layered hexagonal AlN alloyed with Ca and Si (8.33% and 8.33% of the cation sublattice, respectively), flat layers imposed (epitaxially strained to the (0001) plane of the wurtzite phase at -3% biaxial strain, single Al40Ca4Si4N48 SQS) was studied in HSE06 on r²SCAN+rVV10 geometries (remark: not checked against measurements), where its energy of the highest occupied state measured from the wurtzite film's, with the anions as the common reference equals 0.14 eV and its lowest unoccupied eigenvalue with the wurtzite film's set to zero (anion alignment) equals -1.220 eV.
RuCp adsorbed on Ru(10-15) was studied in rev-vdW-DF2 (remark: this method missed its lab check), where its energy of formation from Ru(s), CH4(g) and H2(g) equals 3.43 eV.
Within r²SCAN with semicore states, an O atom (bonded to 2 In and 1 Ga at 2.01 to 2.23 Å) in amorphous InGaZnO4 (cooled at 270 K/ps) (defect-free, quenched sample 6) (remark: such values missed their lab check; a learned potential made the glass) is found to have a ¹⁷O C_Q of 1.53 MHz.
Ga2Au2Sr (P4/nmm) (structure optimized with r2SCAN) was studied in r²SCAN with spin–orbit coupling + Boltzmann transport with a constant mean free path (remark: the same calculation in r2SCAN missed its lab check; the mean Hall coefficient's sign depends on the scattering that is assumed; so anisotropic that a polycrystal's value can lie far from the mean), where its low-field ordinary Hall constant at 295 K for a field applied along the a direction (positive if hole-like) equals 1.49 ×10⁻¹⁰ m³/C, its ordinary part of the weak-field Hall coefficient at 295 K for H//c (RH < 0 if electron-like) equals -0.521 ×10⁻¹⁰ m³/C and its orientation-averaged normal Hall coefficient at 295 K (low field, negative for n-type conduction) equals 0.822 ×10⁻¹⁰ m³/C.
a regular Si-O bond near the interface of SiO2 on the polar faces of 4H-SiC (1.7 Å into the amorphous SiO2 from interface 1, the Si face, (0001), of 4H-SiC against SiO2, total charge 0, reaction: Si-O + H2 → Si-H + H-O) was studied in HISS (remark: one path at one site in one model; not checked against measurements), where its IS energy referenced to the separated reactants, neutral site and gas-phase H2 equals 0.64 eV, its energy at the top of the minimum-energy path relative to the unreacted neutral site and isolated H2 equals 3.88 eV and its EFS − E(site⁰) − E(H2, gas) equals 2.54 eV.
Within PBE0-D3(BJ)//ωB97X-D3(BJ), dissociative electron capture by W(OH)3 in the gas phase giving W(OH)2 + OH⁻ (remark: not checked against measurements; a ground state's spin is unsure) is found to have an Eth (thermochemical, 0 K) of 2.83 eV.
the gas-phase dissociative electron attachment e⁻ + dmamp → CH2NMe2⁻ + Me2CO (parent molecule: 1-dimethylamino-2-methyl-2-propoxyl radical) was studied in PBE0-D3(BJ)//ωB97X-D3(BJ) (remark: not checked against measurements), where its Eth (thermochemical, 0 K) equals 0.29 eV.
Na on W's site in 2H-WSe2 (P63/mmc) (with the pure elements as reservoirs) was studied in HSE06 (remark: a hybrid suits this metal reservoir poorly; not checked against measurements), where its defect formation energy E^f for a mid-gap Fermi level equals 4.19 eV, its stable charge state q at midgap EF equals -1 e, its E_f(q = 0, EF = E_VBM) equals 4.47 eV, its E_f(q = -1, EF = E_VBM) equals 4.95 eV and its E_f(q = -2, EF = E_VBM) equals 5.87 eV.
Within a collision-limit estimate on r²SCAN-D4//PBE0-D3(BJ), the gas-phase reaction MnBr(CO)5 → Mn(CO)5 + Br (remark: not checked against measurements) is found to have a log10 of an upper bound on the high-pressure rate constant in s⁻¹ at 200 °C of -11.1, a log10 of an upper bound on the high-pressure rate constant in s⁻¹ at 300 °C of -6.2 and a log10 of an upper bound on the high-pressure rate constant in s⁻¹ at 400 °C of -2.7.
Within RPBE//rev-vdW-DF2, Al(CH3)3* on CH3-precovered Mo(110), 7.1 CH3 nm⁻² (A = 1.12 nm²) (remark: the same calculation in rev-vdW-DF2 missed its lab check on clean surfaces; an adsorbed state may be short-lived; it binds differently on the clean surface) is found to have a weakening of adsorption relative to the clean surface (positive if weaker) of 0.83 eV.
the fourth transition state in the aqueous cleavage of the Ge-O bond of Ge(OH)2F-OSiH3 (a cluster model of SiGe's oxide) by HF with H3O⁺ (3 further explicit waters, etchant at 1 mol/L, its parts already together, associative path; at this point: 2 H transfers) was studied in ωB97M-V/SMD//B3LYP-D4, where its Ge-O WBO (bond to leaving group) equals 0.51, its intrinsic atomic orbital partial charge on the central germanium atom equals 1.79 e and its IAO atomic charge on the departing O atom equals -0.88 e.
the gas-phase reaction Al(N(CH3)2)2(acac) → Al(N(CH3)2)2(CH3) + CH3C(O)CHCO (acac: acetylacetonate) was studied in optB88-vdW//PBE0-D3(BJ) (remark: not checked against measurements), where its reaction enthalpy ΔrH at T = 298 K equals 319.7 kJ mol⁻¹.
the reactant complex of the gas-phase ligand exchange Ni(acac)2 + BH3 → NiH(acac) + BH2OC(CH3)(CHC(CH3)(O)) (triplet; acac: acetylacetonate) was studied in ωB97M-V//ωB97X-D3(BJ) (remark: not checked against measurements; a ground state's spin is unsure), where its ΔH(298 K) relative to separated reactants equals -100.0 kJ mol⁻¹.
Within r2SCAN, an O atom (bonded to 1 In, 1 Ga and 1 Zn at 1.81 to 2.16 Å) in amorphous InGaZnO_x (In/Ga/Zn molar ratio 1/1/2) (defect-free, melt-quenched sample 1) (remark: such values missed their lab check; a learned potential made the glass) is found to have a ¹⁷O C_Q of 4.70 MHz and a quadrupole asymmetry parameter η of 0.70.
Within PBE0-D3(BJ), gaseous CdBr2 is found to have a dipole moment of 0.00 D, an E_HOMO of -8.36 eV, a calculated E_LUMO − E_HOMO of 6.09 eV, a ZPE of 3.9 kJ mol⁻¹, a S° at T = 298 K of 302 J/(mol K) and a harmonic IR peak position of the most intense band of 320 1/cm.
Within B2GP-PLYP-D3(BJ)//ωB97X-D3(BJ), the gas-phase dissociative electron attachment e⁻ + HfCl3(OMe) → HfCl3⁻ + OCH3 (remark: not checked against measurements) is found to have an Eth (thermochemical, 0 K) of 4.15 eV.